First-principles data

Calculations on Cd2 Hg1 Mg1 Se4 (I-42m, No. 121) with HSE06 with spin–orbit coupling yield a Seebeck coefficient at zero doping and 900 K with 1/τ(E) ∝ DOS(E) of -828 μV K⁻¹. With r2SCAN with spin–orbit coupling, we obtain for kesterite Cu<sub>2</sub>BeSnSe<sub>4</sub> (remark: The undoped crystal's own electrons and holes change the coefficient by 10 μV/K or more up to 10¹⁸ per cm³ at 600 K and up to 10¹⁹ at 900 K, and the second set's often at heavier doping and lower temperature too. Those values, of which some even have their sign reversed, hang on the gap, and on giving electrons and holes the same relaxation time. r2SCAN usually makes a gap too narrow. HSE06 gives these bands a gap of 1.12 eV) a Seebeck coefficient at zero doping and 300 K with 1/τ(E) ∝ DOS(E) of -720 μV K⁻¹, a Seebeck coefficient at zero doping and 600 K with 1/τ(E) ∝ DOS(E) of -345 μV K⁻¹ and a Seebeck coefficient at zero doping and 900 K with 1/τ(E) ∝ DOS(E) of -228 μV K⁻¹. With r2SCAN with spin–orbit coupling, we obtain for WMoSe3S (P-6m2) (remark: The undoped crystal's own electrons and holes change the coefficient by 10 μV/K or more up to 10¹⁸ per cm³ at 600 K and up to 10¹⁹ at 900 K, and the second set's often at heavier doping and lower temperature too. Those values, of which some even have their sign reversed, hang on the gap, and on giving electrons and holes the same relaxation time. r2SCAN usually makes a gap too narrow. HSE06 gives these bands a gap of 0.79 eV) a Seebeck coefficient at zero doping and 300 K with 1/τ(E) ∝ DOS(E) of -287 μV K⁻¹, a Seebeck coefficient at zero doping and 600 K with 1/τ(E) ∝ DOS(E) of -314 μV K⁻¹ and a Seebeck coefficient at zero doping and 900 K with 1/τ(E) ∝ DOS(E) of -262 μV K⁻¹. With r2SCAN with spin–orbit coupling, we obtain for Ag1 In2 P1 Se2 (I-4m2, No. 119) (remark: The undoped crystal's own electrons and holes change the coefficient by 10 μV/K or more up to 10¹⁹ per cm³ at 600 K and up to 10¹⁹ at 900 K, and the second set's often at heavier doping and lower temperature too. Those values, of which some even have their sign reversed, hang on the gap, and on giving electrons and holes the same relaxation time. r2SCAN usually makes a gap too narrow. HSE06 gives these bands a gap of 0.81 eV) a Seebeck coefficient at zero doping and 300 K with 1/τ(E) ∝ DOS(E) of -530 μV K⁻¹, a Seebeck coefficient at zero doping and 600 K with 1/τ(E) ∝ DOS(E) of -240 μV K⁻¹ and a Seebeck coefficient at zero doping and 900 K with 1/τ(E) ∝ DOS(E) of -150 μV K⁻¹.